When a (20-3) slab of RuGa<sub>15</sub>Bi<sub>8</sub>P<sub>8</sub> (space group P1) is calculated with r2SCAN meta-GGA, the surface energy γ is 0.59 J m-2.
We ran r2SCAN meta-GGA on a (113) slab of TaW<sub>15</sub>B<sub>16</sub> (space group C2) and found that its surface energy γ is 2.44 J m-2.
When a (10-10) slab of Ba<sub>5</sub>Co<sub>5</sub>O<sub>14</sub> (space group P-3m1) is calculated with r2SCAN meta-GGA, the surface energy γ is 0.84 J m-2.
We ran r2SCAN meta-GGA on a (001) slab of La<sub>8</sub>Ir<sub>24</sub>AuGa<sub>15</sub> (space group Cmm2) and found that its surface energy γ is 1.75 J m-2.
When the (101) surface of Hg3InI4 (space group Cmcm) is calculated with r2SCAN+rVV10, the surface energy γ is 0.18 J m-2.
We ran r2SCAN+rVV10 on a (001) slab of Sc<sub>2</sub>Ge<sub>2</sub>O<sub>7</sub> (space group P2<sub>1</sub>/m) (remark: perhaps lowered by a distortion) and found that its surface energy γ is 1.13 J m-2.
We ran r2SCAN+rVV10 on a (10-13) slab of Ta<sub>2</sub>Cr<sub>3</sub>Si (space group P6<sub>3</sub>/mmc) (spin-restricted) and found that its surface energy γ is 3.71 J m-2.
We ran r2SCAN meta-GGA on a (001) slab of Hf<sub>2</sub>Ni<sub>6</sub>Pt (space group C2/m) (spin-restricted) and found that its surface energy γ is 2.27 J m-2.
When a (0001) slab of Ba<sub>3</sub>NiNb<sub>2</sub>O<sub>9</sub> (space group P-3m1) is calculated with r2SCAN meta-GGA, the surface energy γ is 1.03 J m-2.
We ran r2SCAN meta-GGA on a (01-11) slab of BaCu<sub>4</sub>S<sub>4</sub> (space group P-3m1) and found that its surface energy γ is 0.16 J m-2.
We ran r2SCAN+rVV10 on a (210) slab of HgIn<sub>4</sub>Te<sub>3</sub> (space group P-43m) and found that its surface energy γ is 0.40 J m-2.
When the (111) surface of I3Br (space group P-1) is calculated with r2SCAN+rVV10, the surface energy γ is 0.18 J m-2.
When a (001) slab of Ca<sub>2</sub>Ir<sub>2</sub>Zn (space group Immm) is calculated with DFT (PBEsol), the surface energy γ is 0.89 J m-2.
We ran r2SCAN+rVV10 on a (001) slab of Ca<sub>3</sub>EuO<sub>4</sub> (space group P4/mmm) and found that its surface energy γ is 0.76 J m-2.
We ran r2SCAN meta-GGA on a (001) slab of HfVGe (space group I4/mmm) and found that its surface energy γ is 2.05 J m-2.
When a (1-22) slab of ordered Ge<sub>0.1875</sub>Si<sub>0.8125</sub> (space group P1) is calculated with r2SCAN meta-GGA (remark: may be polar), the surface energy γ is 1.58 J m-2.